Computed values

1. Sn5Ir6B2 (space group #189), r²SCAN geometry: r2SCAN + SOC + Boltzmann transport with a constant relaxation time (remark: the same calculation in r2SCAN missed its lab check on Hall coefficients for a constant mean free path) ordinary low-field Hall coefficient RH for B ∥ a at 295 K (negative for electrons) 10.5 ×10⁻¹⁰ m³/C, low-field ordinary Hall coefficient RH at 295 K for B ∥ c -0.062 ×10⁻¹⁰ m³/C, orientationally averaged weak-field ordinary Hall coefficient at 295 K 7.01 ×10⁻¹⁰ m³/C
2. Rh3Sc (space group #221): PBEsol + Boltzmann transport with electron-phonon scattering (remark: the same calculation in r2SCAN missed its lab check on Hall coefficients for a constant mean free path) ordinary low-field Hall coefficient RH at 295 K (negative for electrons) 2.01 ×10⁻¹⁰ m³/C, phonon-limited Hall mobility μH at 295 K 15 cm² V⁻¹ s⁻¹
3. SnRhZr (space group #189), r²SCAN geometry: HSE06 + Boltzmann transport with a constant mean free path (remark: the same calculation in r2SCAN missed its lab check; so anisotropic that a polycrystal's value can lie far from the mean; numerically unsure, as it hardly conducts in one direction) ordinary low-field Hall coefficient RH for B ∥ a at 295 K (negative for electrons) 16.8 ×10⁻¹⁰ m³/C, low-field ordinary Hall coefficient RH at 295 K for B ∥ c 45.4 ×10⁻¹⁰ m³/C, orientationally averaged weak-field ordinary Hall coefficient at 295 K 26.3 ×10⁻¹⁰ m³/C
4. B2 RhTi (space group #221), r²SCAN geometry: LAK + Boltzmann transport with a constant relaxation time (remark: the same calculation in r2SCAN missed its lab check on Hall coefficients for a constant mean free path; the lattice has imaginary phonons at 295 K in one or more functionals) ordinary low-field Hall coefficient RH at 295 K (negative for electrons) -0.521 ×10⁻¹⁰ m³/C
5. Ca5Au4 (space group P21/c), r2SCAN structure, axes c < a < b: HSE06 + Boltzmann transport with a constant relaxation time (remark: the same calculation in r2SCAN missed its lab check on Hall coefficients for a constant mean free path) orientationally averaged weak-field ordinary Hall coefficient at 295 K -2.43 ×10⁻¹⁰ m³/C
6. L12 GaPt3, r²SCAN geometry: HSE06 + Boltzmann transport with a constant mean free path (remark: the same calculation in r2SCAN missed its lab check; the lattice has imaginary phonons at 295 K in one or more functionals) ordinary low-field Hall coefficient RH at 295 K (negative for electrons) 2.01 ×10⁻¹⁰ m³/C
7. argentic oxide (space group #131), r²SCAN geometry: LAK + Boltzmann transport with a constant relaxation time (remark: the same calculation in r2SCAN missed its lab check on Hall coefficients for a constant mean free path) ordinary low-field Hall coefficient RH for B ∥ a at 295 K (negative for electrons) -3.49 ×10⁻¹⁰ m³/C, low-field ordinary Hall coefficient RH at 295 K for B ∥ c 1.31 ×10⁻¹⁰ m³/C, orientationally averaged weak-field ordinary Hall coefficient at 295 K -1.89 ×10⁻¹⁰ m³/C
8. LuRuGe (space group Pnma), r2SCAN structure, axes b < a < c: r2SCAN + Boltzmann transport with a constant mean free path (remark: this method missed its lab check; so anisotropic that a polycrystal's value can lie far from the mean) ordinary low-field Hall coefficient RH for B ∥ a at 295 K (negative for electrons) 3.87 ×10⁻¹⁰ m³/C, ordinary RH (B ∥ b, B → 0, 295 K) 5.97 ×10⁻¹⁰ m³/C, low-field ordinary Hall coefficient RH at 295 K for B ∥ c 4.71 ×10⁻¹⁰ m³/C, orientationally averaged weak-field ordinary Hall coefficient at 295 K 4.85 ×10⁻¹⁰ m³/C
9. La4B4Cl5 (space group #12), r²SCAN geometry, b < c < a setting: r2SCAN + Boltzmann transport with a constant mean free path (remark: this method missed its lab check; may not be converged; so anisotropic that a polycrystal's value can lie far from the mean; numerically unsure, as it hardly conducts in one direction) orientationally averaged weak-field ordinary Hall coefficient at 295 K 162 ×10⁻¹⁰ m³/C
10. AlZr5Sb3 (space group #193), r²SCAN geometry: PBEsol + Boltzmann transport with a constant relaxation time (remark: the same calculation in r2SCAN missed its lab check on Hall coefficients for a constant mean free path) ordinary low-field Hall coefficient RH for B ∥ a at 295 K (negative for electrons) -2.44 ×10⁻¹⁰ m³/C, low-field ordinary Hall coefficient RH at 295 K for B ∥ c -8.79 ×10⁻¹⁰ m³/C, orientationally averaged weak-field ordinary Hall coefficient at 295 K -4.56 ×10⁻¹⁰ m³/C
11. BiNi2Y5 (space group #140), r²SCAN geometry: LAK + Boltzmann transport with a constant mean free path (remark: the same calculation in r2SCAN missed its lab check) ordinary low-field Hall coefficient RH for B ∥ a at 295 K (negative for electrons) 5.10 ×10⁻¹⁰ m³/C, low-field ordinary Hall coefficient RH at 295 K for B ∥ c -5.41 ×10⁻¹⁰ m³/C, orientationally averaged weak-field ordinary Hall coefficient at 295 K 1.60 ×10⁻¹⁰ m³/C
12. Sr3In11 (space group Immm), r2SCAN structure, axes a < b < c: PBEsol + Boltzmann transport with a constant relaxation time (remark: the same calculation in r2SCAN missed its lab check on Hall coefficients for a constant mean free path; a component's sign depends on the scattering that is assumed) ordinary low-field Hall coefficient RH for B ∥ a at 295 K (negative for electrons) 5.68 ×10⁻¹⁰ m³/C, ordinary RH (B ∥ b, B → 0, 295 K) 7.00 ×10⁻¹⁰ m³/C, low-field ordinary Hall coefficient RH at 295 K for B ∥ c 3.89 ×10⁻¹⁰ m³/C, orientationally averaged weak-field ordinary Hall coefficient at 295 K 5.52 ×10⁻¹⁰ m³/C